With PBEsol, we obtain for Hg2InAlI4 (space group P1) ((001)-plane biaxial strain: +2.25%) an a-axis length of 6.876 Å, a unit cell dimension b of 6.988 Å, a unit-cell edge length c of 7.272 Å, a mass density of 5.741 g cm⁻³, an average nearest-neighbor distance of 2.749 Å and a distance from aluminum to the closest atom in its first coordination shell of 2.537 Å.
Calculations on monoclinic wolframite scandium niobate (uniaxially strained by +2% along [001]) with r2SCAN yield an a-axis length of 4.776 Å, a unit cell dimension b of 5.674 Å, a unit-cell edge length c of 5.195 Å, a mass density of 4.763 g cm⁻³, an average nearest-neighbor distance of 1.949 Å and a distance from oxygen to the closest atom in its first coordination shell of 1.883 Å.